{"formula": "SeZn", "case": "complex of the hydrogen interstitial and a selenium vacancy, charge -1, atom: Zn with 1 Zn at 2.44 Å and 3 Se at 2.54 to 2.87 Å, 1.9 Å from the defect", "xc": "PBEsol ΔSCF on r2SCAN geometries", "remark": "such values missed their lab check, which had only other elements", "core-level Zn 2p binding-energy shift (relative to the perfect crystal) [eV]": -0.80}
{"formula": "amorphous indium gallium zinc oxide with an atomic ratio of In:Ga:Zn = 2:1:3", "case": "Zn atom (neighbours O at 1.95, 1.96 and 2.00 Å; H at 1.66 Å; nearest metal Zn at 2.76 Å; 1.66 Å from the defect) at an O vacancy holding one H (charge +1; as H on metal; the missing O was bonded to 1 Ga and 3 Zn; nearest metals Zn at 1.8 Å, Zn at 2.0 Å, Zn at 2.3 Å, Ga at 2.9 Å and Zn at 3.4 Å)", "xc": "LAK ΔSCF on r2SCAN geometries", "remark": "not checked against measurements; a learned potential made the glass; without the cell's charged background, about 0.2 eV higher per unit of positive charge", "core-level Zn 2p binding-energy shift (relative to its element's mean in the defect-free film) [eV]": -0.28}
{"formula": "a-InGaZnO4", "case": "Zn atom (neighbours O at 1.92, 1.98 and 2.14 Å; H at 1.64 Å; nearest metal Zn at 2.72 Å; 1.64 Å from the defect) at an O vacancy with one H 4.2 Å away (charge -1; as H on metal; the missing O was bonded to 2 In, 1 Ga and 1 Zn; the metals nearest to the vacant site are In at 1.6 Å, In at 2.0 Å, Zn at 2.2 Å, Ga at 3.3 Å and Ga at 3.4 Å)", "xc": "HSE06 ΔSCF on r2SCAN geometries", "remark": "not checked against measurements; a learned potential made the glass; metals trap two of the electrons, and in HSE06 such forms are almost never as stable as charge +1; without the cell's charged background, about 0.2 eV higher per unit of positive charge", "core-level Zn 2p binding-energy shift (relative to its element's mean in the defect-free film) [eV]": 0.09}
{"formula": "a-InZnO (In:Zn = 1:2)", "case": "Zn atom (with a share of the trapped electrons; neighbours O at 1.93 and 1.97 Å; nearest metal Zn at 2.47 Å; 1.83 Å from the defect) at an O vacancy (charge 0; the missing O was bonded to 5 Zn; nearest metals Zn at 1.7 Å, Zn at 1.8 Å, Zn at 2.0 Å, Zn at 2.1 Å and Zn at 2.5 Å)", "xc": "r2SCAN ΔSCF", "remark": "not checked against measurements; a learned potential made the glass; it may ionize in a larger cell", "core-level Zn 2p binding-energy shift (relative to its element's mean in the defect-free film) [eV]": 0.13}
{"formula": "amorphous indium gallium zinc oxide with an atomic ratio of In:Ga:Zn = 2:1:2", "case": "random atom, pristine", "xc": "LAK ΔSCF on r2SCAN geometries", "remark": "not checked against measurements; a learned potential made the glass", "core-level Zn 2p binding-energy shift (relative to its element's mean in the defect-free film, mean over 14 sites) [eV]": 0.01, "core-level Zn 2p binding-energy shift (relative to its element's mean in the defect-free film, lowest of 14 sites) [eV]": -0.35, "core-level Zn 2p binding-energy shift (relative to its element's mean in the defect-free film, highest of 14 sites) [eV]": 0.46, "scatter (1σ) of the core-level Zn 2p binding-energy shift (over 14 sites) [eV]": 0.22, "core-level Zn 2p binding-energy shift (relative to its element's mean in the defect-free film, mean over the 9 sites where it's bonded to 4 O) [eV]": 0.04, "core-level Zn 2p binding-energy shift (relative to its element's mean in the defect-free film, mean over the 5 sites where it's bonded to 5 O) [eV]": -0.04}
{"formula": "bixbyite In2O3", "sg": "Ia-3", "case": "Ti on In's site next to Zn on In's site, charge 0, on the In site with 6 O at 2.18 Å and the In site with 6 O at 2.13 to 2.23 Å, atom: Zn with 5 O at 2.01 to 2.50 Å, part of the defect", "xc": "HSE06 ΔSCF on r2SCAN geometries", "remark": "such values missed their lab check, which had only other elements", "core-level Zn 2p binding-energy shift (relative to Zn on In's site at charge -1) [eV]": 0.69}
{"formula": "amorphous indium gallium zinc oxide with an atomic ratio of In:Ga:Zn = 3:1:2", "case": "Zn atom (neighbours O at 1.95, 1.97 and 2.00 Å; H at 1.64 Å; nearest metal Zn at 3.12 Å; 1.64 Å from the defect) at two interstitial H from a split H2 (charge 0; as one H on metal and a hydroxyl; the metals nearest to either H are Zn at 1.6 Å, Zn at 1.9 Å, Ga at 2.3 Å, Zn at 2.5 Å and In at 2.7 Å)", "xc": "LAK ΔSCF on r2SCAN geometries", "remark": "not checked against measurements; a learned potential made the glass; includes a lasting rearrangement of the glass", "core-level Zn 2p binding-energy shift (relative to its element's mean in the defect-free film) [eV]": 0.05}
{"formula": "a-GaZnO (Ga:Zn = 1:5)", "case": "Zn atom (with a share of the trapped electrons; neighbours O at 1.94, 2.07 and 2.16 Å; nearest metal Zn at 2.45 Å; 4.13 Å from the defect) at interstitial H (charge -1; as a hydroxyl; nearest metals Zn at 2.5 Å, Zn at 2.6 Å, Zn at 2.7 Å, Zn at 2.8 Å and Zn at 2.9 Å)", "xc": "LAK ΔSCF on r2SCAN geometries", "remark": "not checked against measurements; a learned potential made the glass; metals trap two of the electrons, and in HSE06 such forms are almost never as stable as charge +1; includes a lasting rearrangement of the glass; without the cell's charged background, about 0.2 eV higher per unit of positive charge", "core-level Zn 2p binding-energy shift (relative to its element's mean in the defect-free film) [eV]": 0.12}